rev-vdW-DF2 run on NO(ads) on Ir(211) finished: zero-point energy change on adsorption = 0.08 eV, net Bader charge on the adsorbate = -0.27 e, work function change on adsorption (one adsorbate per 1.09 nm²) = -0.08 eV, highest harmonic wavenumber of the adsorbate = 1799 cm-1
transition-state theory on r2SCAN+rVV10 with PBEsol's prefactor run on a single Ir adatom at an A step (with a square microfacet) of Ru(0001) (remark: this method missed its lab check on barriers; the slab's magnetism may be an artefact) finished: rate per path of hopping along the step's foot (25 °C) = 4.5e-09 s⁻¹, rate per path of hopping along the step's foot (100 °C) = 7.4e-05 s⁻¹, rate per path of hopping along the step's foot (250 °C) = 4.7 s⁻¹, rate per path of hopping along the step's foot (400 °C) = 2200 s⁻¹
HSE run on Cl replacing one Se atom in isolated 1L puckered SnSe (remark: depends on the cell's size; the same atoms are lower as another defect; one charge is never the lowest in HSE06 (negative U); such values missed their lab check) finished: transition level above valence band (0/-1) = 1.08 eV, transition level below conduction band (0/-1) = 0.52 eV, transition level relative to the vacuum level (0/-1) = -3.70 eV
PBE0-D3(BJ)/SMD//B3LYP-D4 run on aqueous cleavage of the Si-O bond of SiF2-O in the ring SiF2O(SiH2O)3 (a cluster model of SiO2) by HF with H3O⁺, 3 additional explicit water molecules, 1 M preassociated etchant, associative pathway (remark: this method missed its lab check; the change with temperature is unreliable) finished: log10 of the Eyring rate per bond in s⁻¹ (80 °C, 1 mol/L of preassociated etchant) = 2.3
r2SCAN with half a core hole run on amorphous InGaO_x (In/Ga = 3/1), O atom (neighbours In at 2.07 Å (which has 4 O), In at 2.15 Å (6 O), In at 2.20 Å (6 O); 2.83 Å from the defect) at an O vacancy (charge 0; the missing O was bonded to 2 In and 1 Ga; nearest metals Ga at 1.6 Å, In at 2.0 Å, In at 2.2 Å, Ga at 3.0 Å and In at 3.5 Å), broadening of 1 eV, energy axis shifted so the ZnO peak matches experiment (remark: not checked against measurements; a learned potential made the glass) finished: peak cross-section of the O K-edge absorption (1st of 4 peaks) = 1.20 Mb, peak cross-section of the O K-edge absorption (2nd of 4 peaks) = 0.71 Mb, peak cross-section of the O K-edge absorption (3rd of 4 peaks) = 0.58 Mb, peak cross-section of the O K-edge absorption (4th of 4 peaks) = 0.52 Mb
transition-state theory on HSE06-D3(BJ)//r2SCAN+rVV10 run on clean GaN(11-20), reaction NH3(g) → NH2* + H* (dissociative adsorption; NH2 goes to the Ga atom and H to the N atom) at two bonded surface atoms (bare Ga and bare N), 1.14 nm² cell (remark: r2SCAN+rVV10 missed its lab check on barriers) finished: log10 of the rate of crossing the barrier in s⁻¹ (from the gas at 1 Torr, per free site, 700 °C) = 4.3, log10 of the rate of crossing the barrier in s⁻¹ (from the gas at 1 Torr, per free site, 900 °C) = 4.0, log10 of the rate of crossing the barrier in s⁻¹ (from the gas at 1 Torr, per free site, 1100 °C) = 3.9, log10 of the rate constant of crossing the barrier in s⁻¹ (from the adsorbed state, 700 °C) = 6.7, log10 of the rate constant of crossing the barrier in s⁻¹ (from the adsorbed state, 900 °C) = 7.9, log10 of the rate constant of crossing the barrier in s⁻¹ (from the adsorbed state, 1100 °C) = 8.7
harmonic transition-state theory on RPBE//rev-vdW-DF2 run on dissociation of adsorbed NH2 into adsorbed NH and H on the Al/Co-terminated CoAl(110) surface finished: log10 of the forward rate constant in s⁻¹ (200 °C) = 7.7, log10 of the forward rate constant in s⁻¹ (300 °C) = 8.7, log10 of the forward rate constant in s⁻¹ (400 °C) = 9.3, log10 of the backward rate constant in s⁻¹ (300 °C, per site at unit coverages) = 3.4
ωB97M-V//ωB97X-D3(BJ) run on dissociative electron ionisation of an isolated WF4(NH2) molecule into WF3(NH2)⁺, atomic fluorine and 2 outgoing electrons (remark: not checked against measurements) finished: thermochemical threshold energy at 0 K = 13.08 eV
ωB97M-V without VV10//ωB97X-D3(BJ) run on gaseous YH(NHMe)2, name: hydridobis(methylamido)yttrium (remark: not checked against measurements) finished: mean static electronic polarizability = 13.5 Å³
r²SCAN run on amorphous Ga2O3, O atom (bonded to 4 Ga; to 3 Ga without the defect; 3.09 Å from the defect) at interstitial H (charge -1; as a hydroxyl; nearest metals Ga at 2.6 Å, Ga at 2.6 Å, Ga at 2.8 Å, Ga at 2.8 Å and Ga at 2.9 Å) (remark: such values missed their lab check; a learned potential made the glass; metals trap two of the electrons, and in HSE06 such forms are almost never as stable as charge +1; the sign means little, as η is near 1) finished: quadrupole coupling C_Q of ¹⁷O = 1.96 MHz, field-gradient asymmetry η = 0.94
r2SCAN+rVV10 run on a single Al adatom on Si(100)-(2×1), with one H on each dimer atom finished: distance to the nearest Si atom (at its lowest site) = 2.69 Å, height above the clean surface's outermost atom (at its lowest site) = -1.17 Å, Bader charge (at its lowest site) = 0.59 e, magnitude of its Hirshfeld spin moment (at its lowest site) = 0.28 μB
PBE0-D4//rev-vdW-DF2 run on Nb2Br10(s), crystal of discrete molecules packed in P-1, 1 f.u. in the primitive cell (remark: the same calculation in rev-vdW-DF2 missed its lab check on differences between like compounds; melting and decomposition are ignored) finished: log10 of the vapor pressure in Pa (25 °C) = -1.4, log10 of the vapor pressure in Pa (75 °C) = 0.9, log10 of the vapor pressure in Pa (125 °C) = 2.7, log10 of the vapor pressure in Pa (175 °C) = 4.0, sublimation temperature at a vapor pressure of 1 Torr = 381 K
transition-state theory on rev-vdW-DF2//r2SCAN+rVV10 run on α-cristobalite SiO2(101) with 4.9 Si-H per nm², reaction Si-H* + MoCl5 → Si-Cl* + MoHCl4, 1.63 nm² cell, gas at 10 Pa (remark: this method missed its lab check on sticking probabilities) finished: Arrhenius activation energy of the reaction from the adsorbed state (250 °C) = 0.82 eV, log10 of the rate constant of the reaction from the adsorbed state in s⁻¹ (250 °C) = 4.0, log10 of the reverse rate constant in s⁻¹ (250 °C) = 2.6, log10 of the reaction probability per collision (250 °C) = -10.0
ωB97M-V/SMD//B3LYP-D4 run on the fourth intermediate in the aqueous oxidation of the Ge-Si bond of Ge(SiH3)(OH)2-SiH3 (a cluster model of SiGe) by H2O2 with HF, 3 further explicit waters, etchant at 1 mol/L, its parts already together, multistep oxidation; at this point: with the bond broken and nothing in its place finished: intrinsic atomic orbital charge on the central Ge = 0.42 e, intrinsic atomic orbital charge on the leaving Si = 1.07 e
RPBE on r2SCAN+rVV10 geometries run on one manganese atom on a free-standing graphene sheet with a double-vacancy defect (remark: the same calculation in r2SCAN+rVV10 missed its lab check) finished: binding energy (at its deepest site, against the free atom, positive if bound) = 4.03 eV, energy relative to the free atom (at the transition state for passing through) = -3.71 eV, energy relative to an adatom on the pristine sheet (at its deepest site) = -4.27 eV, energy relative to an adatom on the pristine sheet (at the transition state for passing through) = -3.95 eV
r2SCAN+rVV10 run on carbon-doped oxide (SiCOH) with two CH3 for every three Si (amorphous Si27C18O45H54 model), one Ar atom, bottleneck geometry for a single cell: centre to nearest atom of the empty glass 1.8 Å, shortest guest–glass separation Ar···H 2.74 Å (remark: the glass is a bond-switching model) finished: length of the hop over the barrier = 4.0 Å, largest net move of an atom of the glass in the hop over the barrier = 1.2 Å, barrier of that single hop from its shallower side (at coarser settings) = 0.13 eV, barrier of that single hop from its deeper side (at coarser settings) = 0.26 eV
HSE06 on r2SCAN+rVV10 geometries run on 8-formula-unit CaTiO3 perovskite supercell with 1 Zr substituted for Ti, fully relaxed, space group P1 (remark: not checked against measurements) finished: calculated band gap = 4.1 eV
PBE0-D3(BJ) on r2SCAN+rVV10 geometries run on non-crystalline SiCN hydrogenated to 39 at.% H (cell formula Si36N22C28H54), reaction Si-CH3 + H2 → Si-H + CH4 of one molecule with one Si-CH3 bond, at a representative 1.88 Å Si–C bond, with the attacked Si coordinated by 4 C, and the leaving C by 3 H and 1 Si at 107°, 113° and 115° to that bond (remark: the same calculation in r2SCAN+rVV10 missed its lab check on reaction energies; the glass is a bond-switching model) finished: reaction energy (from the free gas and the empty glass, with the by-product removed to the gas, negative if favourable) = -0.19 eV
transition-state theory on optB88-vdW//r2SCAN+rVV10 run on a-Al2O3 slab with 7.2 surface OH per nm², reaction O-H* + Hf(NMe2)4 → O-Hf(NMe2)3* + HNMe2 (Hf(NMe2)4 = tetrakis(dimethylamido)hafnium) at a full inhibitor layer of (dimethylamino)trimethylsilane (bound by SiMe3(NMe2) + H* → SiC3H9* + C2H7N; 2.7 per nm²), less one molecule per cell,, 1.11 nm² periodic slab, gas held at 10 Pa (remark: not checked against measurements; one patch of a glass that a learned potential made; the slab has a lower form; with estimated vibrations) finished: Arrhenius activation energy of the reaction from the adsorbed state (250 °C) = 0.38 eV, log10 of the rate constant of the reaction from the adsorbed state in s⁻¹ (250 °C) = 5.0, log10 of the reverse rate constant in s⁻¹ (250 °C) = 6.2, log10 of the reaction probability per collision (250 °C) = -1.9
RPBE on rescaled rev-vdW-DF2 geometries run on Mg_Rh defect 4.3 Å below the Rh(111) surface (remark: the same calculation in rev-vdW-DF2 missed its lab check on pure metals) finished: substitution energy (Mg taken from solid Mg, Rh returned to solid Rh) = -0.59 eV
PW6B95-D3(BJ)//ωB97X-D3(BJ) run on IrClF5···SiH2ClF product complex formed by gas-phase ligand exchange between IrF6 and SiH2Cl2, quartet spin state (remark: not checked against measurements; strong spin-orbit coupling is left out) finished: enthalpy at 298 K relative to the separated reactants = -86.8 kJ/mol
r2SCAN with HSE06 band edges run on CuAu-ordered AlGaAs2, O_As center, alloy with ordered site occupancies, growth conditions best suited to forming the defect, μ_O − μ_O(elemental) = -5.28 eV, μ_As − μ_As(elemental) = -0.9 eV (remark: an unsure finite-size correction; not checked against measurements) finished: formation energy with Fermi level at valence band top (charge -3) = 8.71 eV
DLPNO-CCSD(T)/CBS//B3LYP-D4 plus ωB97M-V/SMD solvation run on aqueous oxidation of the Si-Si bond of Si(SiH3)F2-SiH3 (a cluster model of silicon) by H2O2 with F⁻, multi-step oxidation pathway, 3 extra explicit waters, 1 mol L⁻¹ pre-associated etchant (remark: this method missed its lab check) finished: Gibbs energy of the reactant complex relative to the separated reactants (25 °C) = 23.5 kJ/mol, Gibbs energy of the first transition state relative to the separated reactants (Si-O forms and 2 H transfers, 25 °C) = 29.5 kJ/mol, Gibbs energy of the intermediate relative to the separated reactants (adduct, 25 °C) = 12.5 kJ/mol, Gibbs energy of the second transition state relative to the separated reactants (Si-O forms, Si-Si breaks, O-O breaks and 3 H transfers, 25 °C) = 34.4 kJ/mol, Gibbs energy of the product complex relative to the separated reactants (25 °C) = -570.1 kJ/mol
LAK + Boltzmann transport with a constant mean free path run on tetragonal Ni2YGe2 in No. 139, crystal structure from r2SCAN (remark: the same calculation in r2SCAN missed its lab check) finished: apparent carrier density from the size of the mean Hall coefficient at 295 K = 18.9 ×10²² cm⁻³, Hall mobility at 295 K per nm of mean free path = 0.296 cm²/(V s)
B2GP-PLYP-D3(BJ)//ωB97X-D3(BJ) run on reaction OsF2(g) → OsF(g) + F(g) (remark: not checked against measurements; includes a large, rough spin-orbit shift) finished: bond dissociation energy at 0 K = 5.17 eV
LAK on r2SCAN geometries run on amorphous InZnO_x (In/Zn = 1/3), O atom (bonded to 4 Zn at 1.90 to 2.06 Å), non-defective cell, melt-quench realization 3 (remark: such values missed their lab check; a learned potential made the glass) finished: quadrupole coupling C_Q of ¹⁷O = -2.44 MHz
ωB97M-V/C-PCM//B3LYP-D4 run on the aqueous reaction HF + Ge(SiH3)3(OSiH3) → GeF(SiH3)2(OSiH3) + SiH4, undissociated molecules at 1 mol/L in pure water, no explicit solvent (remark: checked against only a few measurements) finished: Gibbs energy of reaction at 25 °C = -54.7 kJ/mol
LAK on r2SCAN geometries run on a-In–Ga–Zn–O with cation ratio In:Ga:Zn = 3:1:1, Zn atom (bonded to 4 O; 3.97 Å from the defect) at interstitial H (charge -1; as H on metal; nearest metals In at 1.9 Å, In at 2.0 Å, In at 2.7 Å, Zn at 2.9 Å and In at 3.2 Å) (remark: such values missed their lab check; a learned potential made the glass; usually not the lowest form at this charge; includes a lasting rearrangement of the glass) finished: quadrupole coupling C_Q of ⁶⁷Zn = 18.5 MHz
LDA run on polar orthorhombic (Pca21) ZrO2 with Y on 12.5% of the cation sites and compensating vacancies on 3.12% of the O sites, with the dopants filling adjacent cation planes in turn, normal to the polar phase's b axis, stress-free, Zr28Y4O62 cell, single domain, axis 1 the long one and 3 along the polarization as counted from fluorite (remark: not checked against measurements; the polar phase is strongly distorted) finished: elastic constant C44 = 59 GPa, elastic constant C55 = 47 GPa, elastic constant C66 = 86 GPa
ωB97X-D3(BJ) run on gaseous GeH2Cl, name: chlorogermyl radical finished: zero-point energy = 0.423 eV
B2GP-PLYP-D3(BJ)//ωB97X-D3(BJ) run on the gas-phase ion-pair formation e⁻ + ReO2F3 → ReOF3⁺ + O⁻ + e⁻ (remark: not checked against measurements) finished: thermochemical threshold energy at 0 K = 14.20 eV
r2SCAN+rVV10 run on substrate-free HfO2 film with a thickness of 8 cation layers, cut parallel to the (110) plane of the polar Pca21 crystal, c as the polar axis, uptake of 3 H2O per surface in a 36 Å² cell (remark: not checked against measurements) finished: mean bond length in cation layer 1 (counted from the surface, mean of both faces) = 2.125 Å, mean bond length in cation layer 2 (counted from the surface, mean of both faces) = 2.122 Å, mean bond length in cation layer 3 (counted from the surface, mean of both faces) = 2.130 Å, mean bond length in cation layer 4 (counted from the surface, mean of both faces) = 2.129 Å